Si2GeN4 [P21/m] by HSE06@PBE → calculated widest gap near the Fermi level 5.230 eV, calculated gap between filled and empty levels 5.230 eV
CdNa₂O₄Si [C222₁, No. 20], indium-for-silicon substitution (In_Si), 1 in 4 by r2SCAN meta-GGA → calculated widest gap near the Fermi level 2.576 eV, calculated gap between filled and empty levels 0.029 eV
MoTe₄W [P6̄m2, No. 187], neutral missing tellurium atom (v_Te) (next to 3 W), 24-atom cell by DFT (PBE) → calculated widest gap near the Fermi level 0.263 eV, calculated gap between filled and empty levels 0.263 eV
BaTiO3 [Pm] by HSE06 hybrid DFT → calculated widest gap near the Fermi level 3.567 eV, calculated gap between filled and empty levels 3.567 eV [measured: BaTiO3 (tetragonal, P4mm): band gap = 3.2 eV (approximate)]
boron nitride, carbon-for-nitrogen substitution (C_N) in a sheet, 25% C by DFT (PBE) → calculated widest gap near the Fermi level 3.100 eV, calculated gap between filled and empty levels 0.308 eV
Ga2Al2SnO8 [C2/m], neutral O vacancy (site 3 of 4), 39-atom cell by DFT (PBEsol) → calculated widest gap near the Fermi level 1.842 eV, calculated gap between filled and empty levels 1.842 eV
Ge₃Se₂SnTe₂ [Pm, No. 6], neutral tellurium-on-selenium antisite defect (Te_Se) (3-fold site), 32-atom cell by PBE0@PBE → calculated widest gap near the Fermi level 0.967 eV, calculated gap between filled and empty levels 0.967 eV
AlInN₄Sc₂ [Pmm2, No. 25], neutral missing indium atom (v_In), 32-atom cell by HSE03 → calculated widest gap near the Fermi level 1.216 eV, calculated gap between filled and empty levels 0.000 eV, net spin moment of the cell 2.999 μB, largest spin moment on one atom 0.350 μB
S₂Se₄Sn₃ [Cm, No. 8], iodine-for-sulfur substitution (I_S) (site 1 of 2), 1 in 6 by r2SCAN+D3(BJ) → calculated widest gap near the Fermi level 0.998 eV, calculated gap between filled and empty levels 0.000 eV
BiSb₃Se₂Te₄, neutral missing antimony atom (v_Sb) (next to 3 Se and 3 Te) in a sheet, 20-atom cell by DFT (PBE) → calculated widest gap near the Fermi level 0.757 eV, calculated gap between filled and empty levels 0.000 eV
BiClCu₃O₈Se₂ [Pmmn, No. 59] by PBE+D3(BJ) → calculated widest gap near the Fermi level 1.389 eV, calculated gap between filled and empty levels 0.202 eV
S₈Sn₃Zr [R3̄m, No. 166], neutral missing tin atom (v_Sn), 24-atom cell by HSE06@PBE → calculated widest gap near the Fermi level 1.615 eV, calculated gap between filled and empty levels 1.615 eV